1. the aqueous cleavage of the Si-Cl bond of Si(SiH3)3-Cl (a cluster model of silicon after a halogen's etch) by HF2⁻, no further explicit waters, etchant at 1 mol/L, associative path: LC-ωPBE-D3(BJ)/SMD//B3LYP-D4 (remark: this method missed its lab check; the change with temperature is unreliable; rough, as its top isn't a saddle; with so few waters the barrier may be far off) lg(k/s⁻¹) per bond from Eyring theory at 80 °C and c(etchant) = 1 mol/L 7.3
2. SiO2 on the polar faces of Al0.25Ga0.75N, O atom (bonded to 1 Si at 1.60 Å and 1 Ga at 1.81 Å with an angle of 120°; 3.1 Å from the defect's centre; 1.0 Å into the amorphous SiO2 from the interface at the metal face (0001) of Al0.25Ga0.75N) at a Ga dangling bond (backed by three N) (charge -1; 0.2 Å into the Al0.25Ga0.75N from the interface at the metal face (0001) of Al0.25Ga0.75N) in a stack: r2SCAN ΔSCF on HSE06 geometries (remark: atoms' shifts narrowly missed their lab check; one small model of the interface) ΔBE(O 1s) vs. the interior mean of defect-free amorphous SiO₂ -2.22 eV
3. amorphous In-Ga-Zn oxide (In:Ga:Zn = 1:3:6), O atom (bonded to 1 Ga and 3 Zn; 3.50 Å from the defect) at interstitial H (charge +1; as a hydroxyl; nearest metals Zn at 2.5 Å, Zn at 2.5 Å, Zn at 2.6 Å, Ga at 3.1 Å and In at 3.6 Å): LAK on r2SCAN geometries (remark: such values missed their lab check; a learned potential made the glass; includes a lasting rearrangement of the glass) ¹⁷O quadrupolar coupling constant C_Q 2.13 MHz
4. the reaction O3* → O2* + O* on Ru(10-15) precovered with 8.9 O per nm², 1.35 nm² cell: harmonic transition-state theory on RPBE//rev-vdW-DF2 (remark: the layer rearranges into a higher form than its reference, and a lower one may exist; the search may have missed a lower arrangement of the layer; the barrier may be far too high, as the top wasn't joined to the reactant; any barrier to entering the layer is left out; no saddle, as the path falls straight to the products) log10 of the reactive sticking probability at 300 °C, assuming no blocking by the layer 0.0
5. wurtzite GaN with Mg on 8.33% of the cation sites and Hf on 8.33% of the cation sites, (0001) film at 0% biaxial strain, one quasi-random Ga40Mg4Hf4N48 cell, uniform polarization reversal through the layered hexagonal structure: r2SCAN+rVV10 (remark: not checked against measurements) transition-state energy for polarization switching, relative to the initial polar state 439.3 meV per formula unit, energy of the polarization-reversed state with respect to the starting state, for a fixed dopant arrangement 3.3 meV per formula unit, Ps along c (ΔP/2) 126.7 μC cm⁻²
6. HfO₂ on Si(110) with an interfacial SiO₂ layer, Hf atom (bonded to 5 O at 1.98 to 2.43 Å; 2.0 Å from the defect's centre; 5.2 Å into the amorphous HfO2 from the SiO2/HfO2 interface nearest the channel's upper face) at an O vacancy (charge +1; spin moment 1 μB; 4.8 Å into the amorphous HfO2 from the SiO2/HfO2 interface nearest the channel's upper face) in a stack: HSE06 hybrid DFT (remark: one small model of the interface) Hf IAO charge (ground state) 1.26 e
7. amorphous In-Ga-Zn oxide (In:Ga:Zn = 2:1:2), In atom (bonded to 6 O; 3.72 Å from the defect) at interstitial H (charge +1; as a hydroxyl; nearest metals Zn at 2.5 Å, In at 2.7 Å, Zn at 2.7 Å, In at 2.8 Å and In at 3.5 Å): HSE06 on r2SCAN geometries (remark: such values missed their lab check, which had only other elements; a learned potential made the glass; includes a lasting rearrangement of the glass; the sign means little, as η is near 1) ¹¹⁵In C_Q -82 MHz
8. bare C54-TiSi2(001), C atom (in C9H24N3Ti; bonded to 3 H and N; C-N 1.47 Å; one of 2 alike) of reacted Ti(NEtMe)4 (split into C9H24N3Ti (on Si and Ti) and C3H8N (on Ti)), coverage 0.64 per nm²: r2SCAN+rVV10 (remark: the thin slab distorts; the surface is metastable, as it has a lower form; other products may be lower) shortest C-H bond distance 1.09 Å, distance from C to its farthest bonded H neighbor 1.10 Å, height above the topmost non-hydrogen atom of the adsorbate-free surface 2.6 Å